DFT results

According to r2SCAN, CaNi [R-3m, rhombohedral] has a V/N of 24.7 Å^3/atom.
At the r2SCAN+U+rVV10 level, TiO<sub>2</sub>(N<sub>2</sub>O<sub>4</sub>) [P-1, triclinic] shows a formation energy of -1.23 eV atom⁻¹.